Within PET-MAD-S 1.6 (machine-learned potential), monoclinic Sn3Ge4Si3 in #8 is found to have a softest optical mode frequency at q = 0 (negative if unstable) of 35.35 cm⁻¹.